Zr4Cr2IrRh (space group P4/mmm, tetragonal)
functional: SevenNet-l3i5 (machine-learned potential)
lowest optical phonon at the zone centre (negative if imaginary): 29.75 cm⁻¹

MgLaNi2P2 (space group P-3m1)
functional: GGA-PBEsol
bulk modulus: 124 GPa

PtAg2Au2 (space group Cm, monoclinic)
functional: AM05
remark: doubtful: it includes the strain energy of another functional's geometry
energy of formation: 0.01 eV/atom

Ta8Nb3 (space group C2/m, monoclinic), biaxially strained by -3% in the (001) plane
functional: r²SCAN
density of states within about 0.4 eV of the Fermi level: 1.266 states/eV per atom
energy relative to the unstrained cell: 28.36 meV/atom
mean in-plane stress, positive in tension: -8.399 GPa

BaCa2Cu2Al2 (space group R-3m, rhombohedral)
functional: optPBE-vdW
energy of formation: -0.20 eV/atom

RhAl (space group P2_13, cubic), at the lattice parameters of PdAl
functional: PET-OMAD-S (machine-learned potential)
bulk modulus: 147 GPa

Pd8Ga2Bi (space group C2/m)
functional: r2SCAN+SOC
remark: doubtful: it includes the strain energy of another functional's geometry
energy of formation: -0.41 eV/atom

La2Pd4Pt2Al (space group C2/m)
functional: r²SCAN
lattice constant a: 9.877 Å
lattice constant b: 5.757 Å
lattice constant c: 6.222 Å
density: 10.86 g/cm³
mean distance to the nearest neighbour: 2.620 Å
β of the conventional cell: 104.3 °

CrCo2 (space group Pnma, orthorhombic)
functional: r²SCAN
bulk modulus: 292 GPa

MoO3 (space group Cmcm, orthorhombic), uniaxial [010] strain of +0.5%
functional: r2SCAN+rVV10
longest distance from Mo to its first shell of neighbours: 1.669 Å
mean transverse strain: -0.030 %

Au6In2Sb (space group C2/m)
functional: GGA-PBEsol
mean distance from the Sb site to its 10 nearest neighbours: 2.949 Å

Ni4Pt4Cu (space group I4/mmm, tetragonal), biaxially strained by +1.5% in the (110) plane
functional: GGA-PBEsol
net moment: 0.41 μB/atom

IrIn4 (space group Im-3m, cubic), at the lattice parameters of FeIn4
functional: PET-OMat-S (machine-learned potential)
bulk modulus: 100 GPa

Ta4AuC2As (space group P-6m2, hexagonal)
functional: optB88-vdW
density of states within about 0.2 eV of the Fermi level: 0.365 states/eV per atom

PtAg3Cu4 (space group Pmm2, orthorhombic), (100) plane strained biaxially by +1.5%, remaining dimensions unchanged
functional: r²SCAN
mean distance to the nearest neighbour: 2.646 Å
shortest distance from Pt to its first shell of neighbours: 2.622 Å
longest distance from Pt to its first shell of neighbours: 2.886 Å

Mg2RhIn (space group Cmcm, orthorhombic), shear strain of +3.6% between the [001] and [010] directions
functional: PET-MAD-S 1.6 (machine-learned potential)
energy relative to the unstrained cell: 1.740 meV/atom
shear stress: 0.873 GPa